First-principles data

compound, space group, case, method, result
Ga4GeSb2Te, I-42m, "(101) surface, ending in half a plane of Te over Ga, from the bulk band edges", hybrid DFT (HSE06), ionisation energy 5.02 eV
MgAuGa, P-62m, "neutral Ga vacancy, Ga-rich", DFT (r2SCAN), unrelaxed defect formation energy 1.12 eV
Sc2S, No. 129, "(100) surface plane, outermost layer half a plane of Sc2S, subsurface Sc2S", DFT (r2SCAN), scalar surface stress ½ Tr f (positive if tensile) 1.3 N/m
kesterite Ag2ZnSnS4, -, "(001) surface plane, outermost layer half a plane of AgZn, subsurface 2 S", DFT (r2SCAN), γ_avg 0.64 J/m2; directionally averaged mean tensile surface stress f -0.1 N/m